At the r²SCAN+rVV10 level, the band of the symmetric N-C stretch of CH3 bonded to N (one mode per cell) at the reacting site after the step O-H* + SiMe2(NMe2)2 → O-SiMe2(NMe2)* + HNMe2 on α-cristobalite SiO2(101) surface with 4.9 single silanol groups per nm² (cell area 1.6 nm²) (remark: the product may have lower forms) shows an average length of the stretching bonds of 1.469 Å, a Cartesian IFC between the bonded atoms in the bond direction of 18.7 eV/Å² and a contrib. of named motion to band of 68 %.